Calculations on the aqueous cleavage of the Si-H bond of SiH(SiH3)2-H (a cluster model of silicon) by water (helped by HF) (3 further explicit waters, etchant at 1 mol/L, an alternative to the lowest path found, direct path with no adduct) with ωB97M-V/C-PCM//B3LYP-D4 (remark: this method missed its lab check) yield a Gibbs energy barrier at 25 °C (largest rise from the reactants or any minimum reached first) of 141.1 kJ/mol.